According to r2SCAN, monoclinic Ga4 La3 Rh4 [C2/m] has a mean Bader charge (La) of 1.55 e, a mean Bader charge (Rh) of -1.04 e and a mean Bader charge (Ga) of -0.12 e.
According to r2SCAN, Mg6Ag5Al [Immm] has a mean Bader charge (Mg) of 1.55 e, a mean Bader charge (Ag) of -1.61 e and a mean Bader charge (Al) of -1.24 e.
At the r2SCAN level, tetragonal Cu1 Rh9 Ti2 [P4/mmm] shows a mean Bader charge (Ti) of 1.57 e, a mean Bader charge (Rh) of -0.38 e and a mean Bader charge (Cu) of 0.26 e.
According to r2SCAN, orthorhombic Ba1 Bi1 O3 [Imma] has a mean Bader charge (Ba) of 1.60 e, a mean Bader charge (Bi) of 2.21 e and a mean Bader charge (O) of -1.27 e.
According to r2SCAN, triclinic Au5 In1 Pd4 [P-1] has a mean Bader charge (Pd) of -0.04 e, a mean Bader charge (Au) of -0.15 e and a mean Bader charge (In) of 0.93 e.
At the r2SCAN level, monoclinic C3 Mn2 U2 [C2/m] shows a mean Bader charge (U) of 1.37 e, a mean Bader charge (Mn) of 0.87 e and a mean Bader charge (C) of -1.50 e.
At the r2SCAN level, tetragonal In1 Pd4 Sn3 Y2 [P-4m2] shows a mean Bader charge (Y) of 1.77 e, a mean Bader charge (Pd) of -1.00 e, a mean Bader charge (In) of 0.27 e and a mean Bader charge (Sn) of 0.06 e.
At the r2SCAN level, tetragonal Fe3 Ta2 Y1 [P4/mmm] shows a mean Bader charge (Y) of 1.32 e, a mean Bader charge (Ta) of 0.84 e and a mean Bader charge (Fe) of -1.00 e.